Simulation summary

According to r2SCAN+rVV10, a freestanding sheet of 1T-PdSe2 in P-3m1 (3 layers) has a D(E) averaged from about 0.2 eV below to about 0.2 eV above EF of 0.387 states/eV per atom.